DFT results

With DFT-r2SCAN, we obtain for Sc3RuRh2Ge3 [No. 38] an unscreened Drude plasma energy of 4.38 eV, a lowest of the three principal unscreened plasma energies of 1.49 eV, an energy of the lowest plasmon mode of 17.71 eV, a solar absorptance of an opaque sample of 44 %, a visible transmittance T_vis at a film thickness of 10 nm of 28 % and a spectral extent of optical hyperbolicity of 0.73 eV.
Calculations on Rb3Tl3PbCl8 [No. 166] with DFT-HSE06 yield a calculated band gap of 4.48 eV.
Calculations on C12H11Br2HgN3O2 [P-1] with r2SCAN+rVV10 shifted to the HSE06 gap yield a refractive index n (λ → ∞) of 1.89, an electronic part of the relative permittivity (εel) of 3.56, a 589 nm refractive index of 1.98, a long-wavelength birefringence of 0.315, a 589 nm birefringence of 0.392 and an Abbe number of 9.9.
Calculations on WIr2 [No. 63] with DFT-r2SCAN yield an average Bader volume of W of 12.4 Å3 and an average Bader volume of Ir of 15.7 Å3.
Calculations on ZrVAs [Pnma] with DFT-r2SCAN yield a ΔEf of -0.97 eV/atom.
With r2SCAN+rVV10, we obtain for TiNb2Te6 [No. 12] a modulus of the niobium nuclear quadrupole coupling e²Qq/h of 54.5 MHz and a Nb NQR frequency ν_NQR (highest line) of 8.97 MHz.
Calculations on MgCd [No. 51] with DFT-r2SCAN yield a volume-normalized absorption cross section of a small nanosphere in water (400–700 nm) of 5.9 μm²/μm³ and a volume-normalized absorption cross section of a small nanosphere in water (700–1350 nm) of 1.5 μm²/μm³.
With r2SCAN+U, we obtain for Cs2Pu3O8(SeO3)2 [No. 2] a Cs 5p orbital occupancy per atom of 5.9, an occupied Cs 5p band center relative to the valence band maximum of -6.63 eV, a Pu 6d orbital occupancy per atom of 1.5, an occupied Pu 6d band center relative to the valence band maximum of -3.72 eV, a Pu 5f orbital occupancy per atom of 4.8 and an occupied Pu 5f band center relative to the valence band maximum of -2.02 eV.